r2SCAN with spin–orbit coupling run on Bi3O3S (R-3), electrons (remark: The undoped crystal's own electrons and holes change the coefficient by 10 μV/K or more up to 10²¹ per cm³ at 300 K, up to 10²¹ at 600 K and up to 10²¹ at 900 K, and the second set's often at heavier doping and lower temperature too. Those values, of which some even have their sign reversed, hang on the overlap, and on giving electrons and holes the same relaxation time. r2SCAN can close a real gap. HSE06 gives these bands no gap) finished: peak thermoelectric power factor per relaxation time at 300 K = 0.91 ×10¹⁰ W/(m K² s), peak thermoelectric power factor per relaxation time at 600 K = 0.23 ×10¹⁰ W/(m K² s)
r2SCAN+U run on Zn2FeAl3O8 (R-3m), for T = 300 K finished: frequency at which the normalised accumulated lattice thermal conductivity reaches 50% = 90 cm⁻¹, frequency at which the normalised accumulated lattice thermal conductivity reaches 90% = 256 cm⁻¹
r2SCAN run on Na6CeO5 (I4mm) finished: Na phonon band center = 205 cm⁻¹, Ce phonon band center = 159 cm⁻¹, O phonon band center = 320 cm⁻¹
r2SCAN+U+rVV10 run on Ni(NO3)2·2H2O (P21/c) finished: Ni phonon band center = 215 cm⁻¹, N phonon band center = 941 cm⁻¹, H phonon band center = 1686 cm⁻¹, O phonon band center = 487 cm⁻¹